Simulation summary

r²SCAN predicts that trigonal HfTiTaN3 (P3m1) has an electronic DOS in a window of about ±0.4 eV centered on the Fermi energy of 0.383 states/eV per atom.